Simulation summary

- orthorhombic perovskite barium titanate, ε_[010] = +2%, uniaxial: HSEsol calculated energy gap 3.9 eV [experiment: unstrained BaTiO3 (tetragonal, P4mm): band gap 3.3 eV]
- TiSi (space group Cmmm), +4.5% biaxial strain in the (001) plane: optB88-vdW (remark: without LO-TO splitting) highest Γ-point phonon frequency 336 cm⁻¹
- Ga2AlAs3 (space group P3m1): PBEsol a 4.010 Å, lattice constant c 9.815 Å, D_calc 4.752 g/cm³, mean nearest-neighbor separation 2.453 Å
- HfSnS2Se2, two-dimensional (2D) nanosheet, uniaxial strain of -3% in the sheet plane, transverse to the shortest primitive vector: r²SCAN (remark: doubtful) electron work function 6.1 eV
- ordered InTe0.375Se0.375S0.25 (space group Pm): PBE+D3(BJ) calculated energy gap 0.2 eV
- Li6ZnO4 (space group P42/nmc), +0.5% biaxial strain in the (001) plane: PBE calculated lowest direct band-gap energy E_dir 3.555 eV
- MnMoN2 (space group P-6m2), -1% biaxial strain in the (11-20) plane: SevenNet-l3i5 (machine-learned potential) volume per atom 9 A^3/atom
- TiPtSe4 (space group P2/m), P = 8 GPa: r2SCAN+rVV10 calculated energy gap 0.0 eV
- W2ZrS3Se3, two-dimensional (2D) nanosheet: HSE03 (remark: doubtful) E_vac − E_CBM 5.3 eV
- ordered Ge1.5Si1.5N4 (space group R3), ε_[0001] = +0.75%, uniaxial: PBE average electron effective mass 0.33 m_e
- MgZnSSe (space group P3m1), +1.5% biaxial strain in the (0001) plane: PBE average electron effective mass 0.17 m_e
- NbTi2Mo3N6 (space group P3m1): PBE a 2.999 Å, lattice constant c 15.48 Å, D_calc 7.716 g/cm³, mean nearest-neighbor separation 2.137 Å, minimum first-shell distance around Ti 2.077 Å, first-shell Ti bond distance (max.) 2.124 Å
- GeSiN2O (space group Cm), under biaxial strain of +2% in the (001) plane: PBEsol volume per atom 13 A^3/atom
- Cr2Tl (space group I4/mmm), ε = +1.5% along [001], all other strain components zero: r²SCAN (remark: without LO-TO splitting) highest Γ-point phonon frequency 336 cm⁻¹
- R8 germanium, under biaxial strain of -2.25% in the (11-20) plane: GFN1-xTB (tight binding) average DOS within approximately ±0.2 eV of the Fermi level 0.096 states/eV per atom, energy relative to the unstrained structure 8.110 meV per atom, mean in-plane stress σ∥ (positive = tensile) -2.611 GPa
- GaAlAs2 (space group P3m1), +4.5% biaxial strain in the (0001) plane: PET-OMat-S (machine-learned potential) energy relative to the unstrained structure 40.26 meV per atom, mean in-plane stress σ∥ (positive = tensile) 5.547 GPa